When a C atom (in C11H24N3Zr; bonded to 3 H and N; one of 6 alike) of reacted ZrCp(NMe2)3 (turned into C11H24N3Zr (with H from the slab, on Ga and O)) on amorphous InGaZnO4 with 6.9 OH groups/nm² (coverage = 0.86/nm2) is calculated with HSE06 ΔSCF on r²SCAN+rVV10 geometries (remark: its lab check passed, but had no case like this; one small patch, and a learned potential made the glass; the surface is metastable, as it has a lower form; other products may be lower), the C 1s BE (vs. E_vac of the adsorbate-free surface, one-point calibration to experiment) is 291.22 eV.

When the gas-phase EI fragmentation pathway MoSF3 + e⁻ → MoF3 + S⁺ + 2e⁻ is calculated with PBE0-D3(BJ)//ωB97X-D3(BJ) (remark: not checked against measurements), the reaction threshold energy from thermochemistry at 0 K is 14.18 eV.

When Nd:Hf0.5Zr0.5O2 in the antipolar Pbca phase, 12.5 cation% Nd, with compensating V_O on 3.12% of O sites (unstressed, disorder represented by a single Hf14Zr14Nd4O62 quasirandom cell) is calculated with DFT (r2SCAN) (remark: not checked against measurements), the smallest pseudocubic lattice constant is 5.102 Å, the intermediate pseudo-cubic cell parameter is 5.164 Å and the longest pseudocubic lattice parameter is 5.293 Å.

When O_i in a-In-Zn-O (In:Zn = 1:1) (charge -2, as an oxide ion, with O bonded to Zn at 1.89 Å, Zn at 1.93 Å, In at 2.03 Å) is calculated with DFT (r2SCAN) (remark: a learned potential made the glass; in a larger cell the conduction band may take its electrons), the ω_max of the defect (harmonic, host fixed) is 654 cm^-1 and the net Bader charge of that oxygen atom is -1.30 e.

When the reaction of water with SiF3-OGe(OH)3 (SiGe oxide cluster model) that breaks the Si–O bond in aqueous solution (associative mechanism, in pure water, 3 extra water molecules treated explicitly) is calculated with r²SCAN-D4/SMD//B3LYP-D4 (remark: this method missed its lab check), the G(INT3, adduct) − G(separated reactants) at 25 °C is 8.9 kJ/mol, the ΔG‡ of TS4 (Si–O bond scission) measured from the separated reactants at 25 °C is 21.3 kJ/mol and the Gibbs free energy of the product complex relative to the separated reactants at 25 °C is 2.3 kJ/mol.

When the etch step (*O)(*Si)(*SiH)SiF + HF(g) → (*Si)(*SiH)SiF2···*OH (HF adding across the Si-O back bond; O inserted in one of its back bonds) on Si(100)-(2×1), with one H on each dimer atom (1.18 nm² cell) is calculated with HSE06-D3(BJ)//r²SCAN+rVV10 with a ωB97M-V cluster correction (remark: not checked against measurements), the adsorption energy E_ads before reaction (negative = exothermic) is -0.35 eV and the product energy relative to the separated reactants is 0.46 eV.

When an O monovacancy in hexagonal La2O3 (O site surrounded by 6 La atoms averaging 2.73 Å away, m_tot(q = +1) = 1 μB, m_tot(q = 0) = 0 μB) is calculated with HISS (remark: the host also self-traps holes; such values missed their lab check), the luminescence band width at 0 K for capture of a hole by the defect with charge 0 is 0.40 eV.

We ran PBEsol + Boltzmann transport with a constant mean free path on α-MgPd3 in I4/mmm (r2SCAN structure) (remark: the same calculation in r2SCAN missed its lab check; the mean Hall coefficient's sign depends on the scattering that is assumed) and found that its low-field ordinary Hall constant at 295 K for a field applied along the a direction (positive if hole-like) is 1.80 ×10⁻¹⁰ m³/C, its initial slope dρ_H/dB of the ordinary Hall resistivity at 295 K for B ∥ c (negative if electron-like) is -0.718 ×10⁻¹⁰ m³/C and its direction-averaged initial slope dρ_H/dB of the ordinary Hall resistivity at 295 K (negative if electron-like) is 0.958 ×10⁻¹⁰ m³/C.

We ran DFT (r2SCAN) on a Ga atom (bonded to 4 O at 1.83 to 1.92 Å) in gallium zinc oxide (amorphous, 5 Ga per 1 Zn) (defect-free, melt-quenched sample 2) (remark: such values missed their lab check; a learned potential made the glass) and found that its C_Q (e²qQ/h) of ⁷¹Ga is -11.3 MHz and its EFG asymmetry parameter η is 0.23.

We ran HSE06 on r²SCAN geometries on slip by 1/3[1-100] on (0001) in AlN in P63mc (in the glide set, under 3% tensile strain along the plane's normal, counting the work against that constant stress) (remark: not checked against measurements) and found that its unstable stacking fault energy γ_usf with relaxation only normal to the slip plane is 2266 mJ/m² and its generalised stacking fault energy at complete slip, with relaxation restricted to the normal direction is 161 mJ/m².

We ran r²SCAN+rVV10 on zinc blende GaN with Sb on 25% of the cation sites (stress-free, one quasi-random Ga36Sb12N48 cell) and found that its ECN of Ga is 3.9, its d_mean(Ga), bond length is 1.963 Å, its ECN of Sb is 3.2, its d_mean(Sb), bond length is 2.142 Å, its ECN of N is 3.6 and its d_mean(N), bond length is 1.985 Å.

We ran transition-state theory on r²SCAN+rVV10 on tricarbonyl(cycloheptatriene)molybdenum adsorbed on amorphous Si3N4 with 4.3×10¹⁴ cm⁻² NH2 and 4.3×10¹⁴ cm⁻² NH (A = 1.16 nm² per cell) (remark: not checked against measurements; one patch of a glass that a learned potential made; the slab has a lower form) and found that its molecular desorption activation energy from the local Arrhenius slope at 250 °C is 0.81 eV, its log10 of the pre-exponential for desorption of the adsorbed molecule without reaction, in s⁻¹, at 250 °C is 17.8, its 150 °C rate constant for desorption as the intact molecule, as log10(k/s⁻¹) is 8.1, its 250 °C rate constant for desorption as the intact molecule, as log10(k/s⁻¹) is 10.0, its 350 °C rate constant for desorption as the intact molecule, as log10(k/s⁻¹) is 11.2 and its 450 °C rate constant for desorption as the intact molecule, as log10(k/s⁻¹) is 12.1.

We ran detailed balance with unit sticking on rev-vdW-DF2 on adsorbed AlH2(acac) on the mixed Al/Ir-terminated IrAl(110) surface (acac: acetylacetonate) (remark: this method missed its lab check on binding energies; a bond is so stretched that an adsorbate may be little more than its pieces) and found that its log10(kd/s⁻¹) for desorption at 200 °C is -20.6, its log10(kd/s⁻¹) for desorption at 300 °C is -13.9 and its log10(kd/s⁻¹) for desorption at 400 °C is -9.3.

We ran harmonic transition-state theory on optB88-vdW//rev-vdW-DF2 on the reaction CH3CH2C(O)CHCCC* + O* → CH3CHC(O)CHCCC* + OH* on Ir(211) (remark: the same calculation in rev-vdW-DF2 missed its lab check on barriers) and found that its 200 °C forward rate constant per site at unit coverages, log10(k/s⁻¹) is -3.4, its 300 °C forward rate constant per site at unit coverages, log10(k/s⁻¹) is -0.6, its 400 °C forward rate constant per site at unit coverages, log10(k/s⁻¹) is 1.3 and its log10(k_rev/s⁻¹) at 300 °C, per site at unit coverages is -0.8.

When an O atom (in ClMoO2; bonded to Mo, and to Hf of the surface; one of 2 alike) of reacted MoO2Cl2 (split into ClMoO2 (on Hf and O) and Cl (on Hf)) on amorphous HfO2 with 6.7 F per nm² (coverage 0.84 per nm²) is calculated with HSE06 ΔSCF on r²SCAN+rVV10 geometries (remark: not checked against measurements; one small patch, and a learned potential made the glass; the surface is metastable, as it has a lower form; other products may be lower), the O 1s core-level shift (CLS) from the line of O bound to Mo in gas-phase MoO2Cl2 is -1.27 eV.

When Sc on the Sn site in rutile SnO2 in P42/mnm (1E20 defects/cc, defect charge -1, free-carrier scattering off) is calculated with HSE06 (partly with r²SCAN force constants) + T-matrix and Boltzmann transport (remark: the same calculation in r2SCAN missed its lab check on dopants that give free carriers; the defect's scattering is probably a little low), the avg. phonon-defect relaxation rate 1/τ_def (f = 1.5 THz) is 0.34 ns⁻¹, the avg. phonon-defect relaxation rate 1/τ_def (f = 2 THz) is 1.0 ns⁻¹, the avg. phonon-defect relaxation rate 1/τ_def (f = 3 THz) is 5.8 ns⁻¹, the avg. phonon-defect relaxation rate 1/τ_def (f = 4 THz) is 25 ns⁻¹, the avg. phonon-defect relaxation rate 1/τ_def (f = 6 THz) is 45 ns⁻¹ and the avg. phonon-defect relaxation rate 1/τ_def (f = 8 THz) is 43 ns⁻¹.

We ran DFT-PBEsol on substitutional Fe (Al site) at the 1/2⟨110⟩ dislocation of edge character in Al in Fm-3m (Burgers vector b = 1/2⟨110⟩, ξ = ⟨112⟩, glide on (111), linear defect density of 1 per 9.8 Å) (remark: the same calculation in r2SCAN missed its lab check) and found that its Eb to the dislocation, positive if attractive is 0.35 eV.

We ran HSE06 on r²SCAN geometries on an O atom (bonded to 1 In, 1 Ga and 1 Zn; 3.76 Å from the defect) at interstitial H (charge -1; as a hydroxyl; nearest metals In at 2.5 Å, In at 2.6 Å, In at 2.8 Å, Zn at 2.8 Å and Ga at 3.0 Å) in amorphous phase of In-Ga-Zn-O with 1:1:2 cation stoichiometry (remark: such values missed their lab check; a learned potential made the glass; metals trap two of the electrons, and in HSE06 such forms are almost never as stable as charge +1; includes a lasting rearrangement of the glass) and found that its ¹⁷O quadrupole coupling constant (C_Q) is 4.44 MHz.

When the gas-phase dissociative electron attachment e⁻ + In(hfac) → In⁻ + hfac (hfac: hexafluoroacetylacetonato) is calculated with PBE0-D3(BJ)//ωB97X-D3(BJ) (remark: not checked against measurements; an atom's spin-orbit lowering may be too small), the reaction threshold energy from thermochemistry at 0 K is 3.82 eV.

We ran PBE0-D3(BJ)//ωB97X-D3(BJ) on the O-loss channel forming IrF⁻ in DEA to gaseous IrOF (remark: not checked against measurements) and found that its reaction threshold energy from thermochemistry at 0 K is 3.90 eV.

When GaN in the flat-layer P6_3/mmc-type hexagonal structure (planarity imposed), with Ca on 16.7% and Ta on 8.33% of cation sites (unstressed, disorder represented by a single Ga36Ca8Ta4N48 quasirandom cell) is calculated with HSE06 on r²SCAN+rVV10 geometries (remark: this method missed its lab check), the calculated bandgap energy (counting any defect levels) is 2.34 eV.

We ran harmonic transition-state theory on rev-vdW-DF2 on the reaction RhO(CH2CHCH2)* → Rh(CH2CHCH2)* + O* on Rh(111) (remark: this method missed its lab check on barriers) and found that its log10 of the forward rate coefficient in s⁻¹ at 200 °C is 11.1, its log10 of the forward rate coefficient in s⁻¹ at 300 °C is 11.4, its log10 of the forward rate coefficient in s⁻¹ at 400 °C is 11.6 and its log10(k_rev/s⁻¹) at 300 °C, per site at unit coverages is 10.9.

We ran DFT-PBEsol on an isolated Mo adatom on Mo(110) with 0.25 ML of Cu substituted into the surface layer (remark: not checked against measurements; the added element's arrangement is assumed) and found that its lowest hopping diffusion barrier is 0.955 eV and its energy barrier for the exchange mechanism with a surface atom is 0.999 eV.

We ran LAK on r²SCAN geometries on an O atom (bonded to 1 Ga and 3 Zn; 3.90 Å from the defect) at an O vacancy (charge +2; the missing O was bonded to 1 In and 2 Zn; nearest metals In at 2.1 Å, Zn at 2.3 Å, Zn at 3.0 Å, Ga at 3.3 Å and Zn at 3.4 Å) in amorphous phase of In-Ga-Zn-O with 1:3:6 cation stoichiometry (remark: such values missed their lab check; a learned potential made the glass) and found that its ¹⁷O quadrupole coupling constant (C_Q) is -3.30 MHz.

We ran LAK on r²SCAN geometries on an O atom (bonded to 3 Ga at 1.87 to 1.95 Å) (the 2nd highest in coupling of 3 such) in a-Ga2O3 (defect-free, melt-quenched sample 1) (remark: such values missed their lab check; a learned potential made the glass) and found that its ¹⁷O quadrupole coupling constant (C_Q) is 5.90 MHz.

When a surface Ti atom (bonded to 10 Si; 2.1 Å below the surface's top heavy atom; one of 4 alike) of bare C54-TiSi2(001) is calculated with r²SCAN ΔSCF on r²SCAN+rVV10 geometries (remark: its lab check passed, but had no case like this; the thin slab distorts; the surface is metastable, as it has a lower form; its calibration, in a metal, may not carry over), the EB(Ti 2p3/2) (EF = 0, calibrated to one experimental line) is 453.68 eV.

When bismuth-doped silicon (Fd-3m) with a substitutional dopant concentration of 9.2×10²⁰ cm⁻³ (1.85 at.%) (neutral dopants on a regular lattice, r2SCAN cell of the dopant-free crystal, SOC off) is calculated with HSE06 on r²SCAN geometries (remark: not checked against measurements), the ΔE_VBM (doped minus undoped, host cores aligned) is -0.016 eV, the Bloch spectral weight of the VB edge is 98 %, the Bi contribution to the valence band maximum is 4.9 %, the doping-induced conduction band edge shift (aligned at the host cores) is -0.106 eV, the spectral weight retained by the conduction band edge is 93 % and the Bi contribution to the conduction band minimum is 5.5 %.

When an isolated pair of neutral Al and Tl atoms (lowest electronic state found, positive if the Tl end is positive) is calculated with scalar-relativistic r²SCAN, the net electric dipole at a pair distance of 0.6 Å is 2.23 D, the net electric dipole at a pair distance of 0.7 Å is 2.55 D, the net electric dipole at a pair distance of 0.8 Å is 1.43 D, the net electric dipole at a pair distance of 0.9 Å is 1.08 D, the net electric dipole at a pair distance of 1 Å is -0.51 D and the net electric dipole at a pair distance of 1.1 Å is -0.11 D.

We ran r²SCAN+rVV10//rev-vdW-DF2 on c-CH2CH2CH2CH2CH2CH2/Co(0001) (remark: the same calculation in rev-vdW-DF2 missed its lab check) and found that its adsorption energy (negative values indicate binding) is -0.69 eV and its ΔE_form (ref. CH4(g) and H2(g)) is 3.66 eV.

We ran rev-vdW-DF2//r²SCAN+rVV10 on the removal of one surface atom as Cu(g) on Cu(111) slab, initially bare, with Cl surface coverage of 6.1 atoms per square nanometre (surface area of 0.66 nm² per cell) (remark: not checked against measurements; an upper bound) and found that its lowest removal energy found among the sites, with any ligands supplied by the surface is 3.96 eV.

We ran CCSD(T)//PBE0-D3(BJ) on the gas-phase reaction Cr(CO)5(PH3) → Cr(CO)5 + PH3 (remark: the program warned about an electronic state) and found that its bond dissociation enthalpy at 298 K is 155.8 kJ/mol.

When the gas-phase EI fragmentation pathway WO2F + e⁻ → WOF + O⁺ + 2e⁻ is calculated with CCSD(T)//ωB97X-D3(BJ) (remark: not checked against measurements; a large triples correction), the reaction threshold energy from thermochemistry at 0 K is 20.63 eV.